A Ga_Si center in GeSi₂O₆ (space group C2, monoclinic) (with 25% gallium) was studied in r2SCAN meta-GGA, where its total spin magnetic moment of the cell equals 1 μ_B and its highest spin moment of any atom equals 0.216 μ_B.